{"formula": "β-Si3N4", "case": "substitutional Sn impurity at the Si site (Sn_Si), net spin 1 μB at charge -1 and 0 μB at charge -2", "xc": "r2SCAN meta-GGA", "remark": "one charge is never the lowest (negative U); it has rearranged away from the named sites; one vibration describes it poorly; such barriers missed their lab check, and real ones can be far lower", "height of the crossing point above the initial-state minimum in the configuration coordinate diagram, electron capture at q = -1 [eV]": 0.09, "classical hole-capture energy barrier from the crossing of the configuration-coordinate curves, initial charge -2 [eV]": 1.92}
{"formula": "monoclinic HfO2", "sg": "P21/c", "case": "S on O's site, on the O site with 3 Hf neighbours at a mean 2.08 Å, net spin 0 μB at charge 0 and 1 μB at charge -1", "xc": "DD-r2SCAN", "remark": "from an extrapolated curve; such barriers missed their lab check, and real ones can be far lower", "height of the crossing point above the initial-state minimum in the configuration coordinate diagram, electron capture at q = 0 [eV]": 0.03, "Marcus electron-capture barrier, q = 0 [eV]": 0.05}
{"formula": "GaN", "case": "substitutional As impurity at the Ga site (As_Ga), net spin 0 μB at charge +2 and 1 μB at charge +1", "xc": "HISS", "remark": "one charge is never the lowest (negative U); from an extrapolated curve; such barriers missed their lab check, and real ones can be far lower", "height of the crossing point above the initial-state minimum in the configuration coordinate diagram, electron capture at q = +2 [eV]": 0.16, "Marcus electron-capture barrier, q = +2 [eV]": 0.18, "hole capture barrier from Marcus theory (initial charge state +1) [eV]": 0.54}
{"formula": "4H-SiC", "case": "substitutional Cl impurity at the C site (Cl_C), on the hexagonal site of C, net spin 1 μB at charge +2 and 0 μB at charge +1", "xc": "HISS", "remark": "the spin is unsure; such barriers missed their lab check, and real ones can be far lower", "classical hole-capture energy barrier from the crossing of the configuration-coordinate curves, initial charge +1 [eV]": 1.82, "hole capture barrier from Marcus theory (initial charge state +1) [eV]": 2.40}
{"formula": "β-Ga2O3", "case": "substitutional As impurity at the O site (As_O), on the O site with 4 Ga neighbours at a mean 2.01 Å, net spin 0 μB at charge +3 and 1 μB at charge +2, in a metastable form at charge +2", "xc": "r2SCAN meta-GGA", "remark": "it has rearranged away from the named sites; one charge is never the lowest (negative U); from an extrapolated curve; such barriers missed their lab check, and real ones can be far lower", "height of the crossing point above the initial-state minimum in the configuration coordinate diagram, electron capture at q = +3 [eV]": 0.17, "Marcus electron-capture barrier, q = +3 [eV]": 0.18}
{"formula": "Ge", "case": "N-Si pair (N_Ge–Si_Ge), net spin 1 μB at charge 0 and 0 μB at charge -1", "xc": "HISS", "remark": "from an extrapolated curve; such barriers missed their lab check, and real ones can be far lower", "height of the crossing point above the initial-state minimum in the configuration coordinate diagram, electron capture at q = 0 [eV]": 0.04, "classical hole-capture energy barrier from the crossing of the configuration-coordinate curves, initial charge -1 [eV]": 0.02}
{"formula": "diamond cubic Si", "sg": "Fd-3m", "case": "interstitial Y, net spin 0 μB at charge +3 and 1 μB at charge +2", "xc": "r2SCAN meta-GGA", "remark": "from an extrapolated curve; such barriers missed their lab check, and real ones can be far lower", "height of the crossing point above the initial-state minimum in the configuration coordinate diagram, electron capture at q = +3 [eV]": 2.18}